DFT results

crystal & system & functional & remark & result \\
\hline
a-InZnO (In:Zn = 1:1) & O atom (bonded to 3 In and 1 Zn; 3.89 Å from the defect) at interstitial H (charge -1; as H on metal; nearest metals In at 1.8 Å, In at 1.9 Å, Zn at 2.9 Å, Zn at 3.0 Å and Zn at 3.2 Å) & LAK on r²SCAN geometries & such values missed their lab check; a learned potential made the glass; usually not the lowest form at this charge & ¹⁷O QCC (C_Q) 2.62 MHz \\
a-GaZnO (Ga:Zn = 5:1) & O atom (bonded to 3 Ga at 1.83 to 1.92 Å) (the 3rd highest in coupling of 3 such), undefected host, quenched structure no. 6 & r²SCAN & such values missed their lab check; a learned potential made the glass & ¹⁷O QCC (C_Q) 4.39 MHz; η (EFG) 0.52 \\
amorphous indium gallium zinc oxide with an atomic ratio of In:Ga:Zn = 3:2:1 & O atom (bonded to 1 In, 1 Ga and 2 Zn; 3.35 Å from the defect) at interstitial H (charge -1; as a hydroxyl; nearest metals Zn at 2.4 Å, Ga at 2.4 Å, Ga at 2.5 Å, Ga at 2.7 Å and In at 2.9 Å) & LAK on r²SCAN geometries & such values missed their lab check; a learned potential made the glass; metals trap two of the electrons, and in HSE06 such forms are almost never as stable as charge +1; includes a lasting rearrangement of the glass & ¹⁷O QCC (C_Q) 2.74 MHz \\
a-InGaO (In:Ga = 1:5) & O atom (bonded to 1 In and 2 Ga at 1.84 to 2.10 Å), undefected host, quenched structure no. 6 & HSE06 on r²SCAN geometries & such values missed their lab check; a learned potential made the glass & ¹⁷O QCC (C_Q) 5.35 MHz \\
a-GaZnO (Ga:Zn = 2:1) & O atom (bonded to 2 Ga and 1 Zn; 2.87 Å from the defect) at an O vacancy (charge 0; the missing O was bonded to 2 Ga and 1 Zn; nearest metals Ga at 1.5 Å, Ga at 1.5 Å, Zn at 2.3 Å, Ga at 2.9 Å and Ga at 3.3 Å) & HSE06 on r²SCAN geometries & such values missed their lab check; a learned potential made the glass & ¹⁷O QCC (C_Q) 5.29 MHz \\
amorphous Ga-Zn oxide (Ga:Zn = 1:2) & O atom (bonded to 1 Ga and 2 Zn; 2.90 Å from the defect) at an O vacancy (charge 0; the missing O was bonded to 1 Ga and 2 Zn; nearest metals Zn at 1.3 Å, Ga at 1.6 Å, Zn at 1.7 Å, Zn at 3.4 Å and Ga at 3.5 Å) & LAK on r²SCAN geometries & such values missed their lab check; a learned potential made the glass & ¹⁷O QCC (C_Q) -3.18 MHz \\
amorphous In-Ga-Zn oxide (In:Ga:Zn = 1:3:6) & O atom (bonded to 2 Ga and 1 Zn; to 2 Ga and 2 Zn without the defect; 1.92 Å from the defect) at an O vacancy (charge +2; the missing O was bonded to 1 Ga and 3 Zn; nearest metals Ga at 2.0 Å, Zn at 2.1 Å, Zn at 2.7 Å, Zn at 2.8 Å and Ga at 3.4 Å) & HSE06 on r²SCAN geometries & such values missed their lab check; a learned potential made the glass & ¹⁷O QCC (C_Q) 6.12 MHz \\
a-InGaO (In:Ga = 1:2) & O atom (bonded to 1 In and 2 Ga; 3.43 Å from the defect) at interstitial H (charge +1; as a hydroxyl; nearest metals Ga at 2.5 Å, In at 2.6 Å, Ga at 2.7 Å, Ga at 2.8 Å and In at 3.2 Å) & r²SCAN & such values missed their lab check; a learned potential made the glass & ¹⁷O QCC (C_Q) 5.42 MHz; η (EFG) 0.13 \\
Ga₂O₃ in the amorphous phase & O atom (bonded to 3 Ga at 1.83 to 1.89 Å) (the highest in coupling of 3 such), undefected host, quenched structure no. 6 & HSE06 on r²SCAN geometries & such values missed their lab check; a learned potential made the glass & ¹⁷O QCC (C_Q) 6.88 MHz \\
a-InGaO (In:Ga = 3:1) & O atom (bonded to 3 In at 2.06 to 2.19 Å), undefected host, quenched structure no. 6 & HSE06 on r²SCAN geometries & such values missed their lab check; a learned potential made the glass & ¹⁷O QCC (C_Q) 5.44 MHz \\
a-InZnO (In:Zn = 5:1) & O atom (bonded to 3 In and 1 Zn; to 2 In and 1 Zn without the defect; 2.93 Å from the defect) at interstitial H (charge -1; as a hydroxyl; nearest metals Zn at 2.4 Å, In at 2.6 Å, In at 2.9 Å, In at 3.0 Å and In at 3.0 Å) & HSE06 on r²SCAN geometries & such values missed their lab check; a learned potential made the glass; the structure isn't a minimum in HSE06; it may ionize in a larger cell; metals trap two of the electrons, and in HSE06 such forms are almost never as stable as charge +1; includes a lasting rearrangement of the glass & ¹⁷O QCC (C_Q) 2.09 MHz \\
amorphous indium gallium zinc oxide with an atomic ratio of In:Ga:Zn = 1:3:2 & O atom (bonded to 1 Ga and 3 Zn; 3.22 Å from the defect) at interstitial H (charge -1; as a hydroxyl; nearest metals Ga at 2.5 Å, Zn at 2.5 Å, Zn at 2.6 Å, Ga at 2.7 Å and In at 2.9 Å) & r²SCAN & such values missed their lab check; a learned potential made the glass; metals trap two of the electrons, and in HSE06 such forms are almost never as stable as charge +1; includes a lasting rearrangement of the glass & ¹⁷O QCC (C_Q) -2.67 MHz; η (EFG) 0.89 \\
a-InZnO (In:Zn = 2:1) & O atom (bonded to 2 In and 2 Zn; 2.61 Å from the defect) at interstitial H (charge -1; as H on metal; nearest metals Zn at 2.0 Å, In at 2.0 Å, Zn at 2.0 Å, Zn at 2.3 Å and Zn at 3.1 Å) & r²SCAN & such values missed their lab check; a learned potential made the glass; it may ionize in a larger cell; usually not the lowest form at this charge & ¹⁷O QCC (C_Q) 2.44 MHz; η (EFG) 0.25 \\
amorphous indium gallium zinc oxide with an atomic ratio of In:Ga:Zn = 10:1:1 & O atom (bonded to 2 In and 1 Zn; 2.73 Å from the defect) at an O vacancy holding one H (charge +1; as H on metal; the missing O was bonded to 2 Ga and 1 Zn; nearest metals Ga at 1.8 Å, Zn at 1.9 Å, Ga at 2.8 Å, Ga at 3.2 Å and In at 3.5 Å) & HSE06 on r²SCAN geometries & such values missed their lab check; a learned potential made the glass & ¹⁷O QCC (C_Q) 3.24 MHz \\
amorphous In-Zn oxide (In:Zn = 1:3) & O atom (bonded to 1 In and 3 Zn at 1.90 to 2.44 Å), defect-free, quenched sample 7 & r²SCAN & such values missed their lab check; a learned potential made the glass & ¹⁷O QCC (C_Q) 3.30 MHz; η (EFG) 0.15 \\
amorphous In-Ga-Zn oxide (In:Ga:Zn = 1:2:1) & O atom (bonded to 1 Ga and 3 Zn; 3.23 Å from the defect) at interstitial H (charge +1; as a hydroxyl; nearest metals Zn at 2.2 Å, Zn at 2.6 Å, Ga at 2.7 Å, Ga at 2.8 Å and In at 2.9 Å) & HSE06 on r²SCAN geometries & such values missed their lab check; a learned potential made the glass; the sign means little, as η is near 1 & ¹⁷O QCC (C_Q) 1.83 MHz \\
a-GaZnO (Ga:Zn = 1:1) & O atom (bonded to 2 Ga and 1 Zn; 3.39 Å from the defect) at interstitial H (charge +1; as a hydroxyl; nearest metals Ga at 2.4 Å, Zn at 2.4 Å, Ga at 3.0 Å, Zn at 3.1 Å and Zn at 3.5 Å) & r²SCAN & such values missed their lab check; a learned potential made the glass & ¹⁷O QCC (C_Q) -4.28 MHz; η (EFG) 0.83 \\
a-InGaO (In:Ga = 1:1) & O atom (bonded to 1 In and 2 Ga at 1.86 to 2.20 Å), undefected host, quenched structure no. 8 & HSE06 on r²SCAN geometries & such values missed their lab check; a learned potential made the glass & ¹⁷O QCC (C_Q) 4.71 MHz \\
amorphous indium gallium zinc oxide with an atomic ratio of In:Ga:Zn = 2:3:1 & O atom (bonded to 1 In, 2 Ga and 1 Zn; 2.84 Å from the defect) at an O vacancy (charge 0; the missing O was bonded to 1 In and 2 Ga; nearest metals Ga at 1.6 Å, In at 1.7 Å, Ga at 2.8 Å, Ga at 3.2 Å and Ga at 3.6 Å) & r²SCAN & such values missed their lab check; a learned potential made the glass; includes a lasting rearrangement of the glass & ¹⁷O QCC (C_Q) 2.22 MHz; η (EFG) 0.75 \\
a-InZnO (In:Zn = 1:2) & O atom (bonded to 2 In and 2 Zn; to 2 In and 3 Zn without the defect; 2.65 Å from the defect) at an O vacancy (charge +2; the missing O was bonded to 1 In and 3 Zn; nearest metals Zn at 2.0 Å, Zn at 2.1 Å, Zn at 2.5 Å, In at 2.8 Å and In at 2.9 Å) & HSE06 on r²SCAN geometries & such values missed their lab check; a learned potential made the glass; includes a lasting rearrangement of the glass & ¹⁷O QCC (C_Q) 2.91 MHz \\
amorphous In-Ga oxide (In:Ga = 2:1) & O atom (of a hydroxyl; neighbours Ga at 2.00 Å (which has 5 O), In at 2.30 Å (6 O), In at 2.50 Å (5 O); H at 0.970 Å; 0.97 Å from the defect) at interstitial H (charge -1; as a hydroxyl; nearest metals Ga at 2.4 Å, In at 2.7 Å, In at 2.8 Å, Ga at 2.8 Å and In at 3.0 Å) & r²SCAN & such values missed their lab check; a learned potential made the glass; it may ionize in a larger cell; metals trap two of the electrons, and in HSE06 such forms are almost never as stable as charge +1 & ¹⁷O QCC (C_Q) -6.87 MHz; η (EFG) 0.27 \\
amorphous indium gallium zinc oxide with an atomic ratio of In:Ga:Zn = 1:1:2 & O atom (bonded to 1 In and 3 Zn; 3.83 Å from the defect) at interstitial H (charge -1; as a hydroxyl; nearest metals Zn at 2.5 Å, Zn at 2.6 Å, Ga at 2.7 Å, In at 2.9 Å and Zn at 3.0 Å) & r²SCAN & such values missed their lab check; a learned potential made the glass; metals trap two of the electrons, and in HSE06 such forms are almost never as stable as charge +1; includes a lasting rearrangement of the glass & ¹⁷O QCC (C_Q) 2.34 MHz; η (EFG) 0.49 \\
melt-quenched amorphous InGaZnO₄ (quench rate 270 K/ps) & O atom (bonded to 2 In, 1 Ga and 1 Zn; 2.87 Å from the defect) at an O vacancy with one H 2.3 Å away (charge -1; as H on metal; the missing O was bonded to 2 In and 2 Zn; the metals nearest to the vacant site are Zn at 1.6 Å, In at 1.8 Å, Zn at 1.9 Å, In at 2.3 Å and Ga at 3.4 Å) & HSE06 on r²SCAN geometries & such values missed their lab check; a learned potential made the glass; it may ionize in a larger cell; metals trap two of the electrons, and in HSE06 such forms are almost never as stable as charge +1 & ¹⁷O QCC (C_Q) -1.69 MHz \\
a-InZnO (In:Zn = 1:5) & O atom (of a hydroxyl; neighbours Zn at 2.01 Å (which has 4 O), Zn at 2.14 Å (4 O), In at 2.49 Å (6 O); H at 0.976 Å; 0.98 Å from the defect) at interstitial H (charge +1; as a hydroxyl; nearest metals Zn at 2.4 Å, Zn at 2.4 Å, Zn at 2.6 Å, Zn at 2.6 Å and In at 2.7 Å) & HSE06 on r²SCAN geometries & such values missed their lab check; a learned potential made the glass & ¹⁷O QCC (C_Q) -5.52 MHz; η (EFG) 0.02 \\